Computed values

[r2SCAN with semicore states] indium gallium oxide (amorphous, 1 In per 2 Ga), Ga atom (bonded to 4 O at 1.85 to 1.89 Å), pristine structure from quench run 5 (remark: such values missed their lab check; a learned potential made the glass): C_Q (e²qQ/h) of ⁷¹Ga = 13.3 MHz
[PBEsol on HSE06 geometries] alpha-aluminium oxide in R-3c, Hf substituting for Al complexed with Ca substituting for Al, charge -1, spin 1/2, about C3 symmetry, nucleus: Al with 6 O at 1.81 to 2.01 Å, 2.9 Å from the atom with the most spin, mean of 3 alike: aluminum-27 nuclear quadrupole coupling eQV_zz/h = 4.39 MHz, spin density integrated over the atom's Voronoi cell = 0.004 electrons
[DFT (r2SCAN)] titanium mononitride in Fm-3m, Rh substituting for Ti: Bader charge on Rh = 0.65 e, Rh magnetic moment = 1.18 μ_B, relaxation volume ΔV_rel = 3.0 Å³, minimum Rh-N distance = 2.22 Å
[DFT (r2SCAN)] beta-carborundum, H at an interstitial site complexed with a Si vacancy defect, global-minimum configuration found for each charge state (remark: the spin is unsure; not checked against measurements): lowest principal value of the elastic dipole tensor for q = -1, EF = E_VBM (positive = expansive) = 3.2 eV, middle principal elastic dipole moment at charge -1, Fermi level at VBM (sign convention: positive expands the crystal) = 3.2 eV, maximum eigenvalue of the elastic dipole tensor Pij for q = -1 and EF = E_VBM (positive = expansive) = 6.5 eV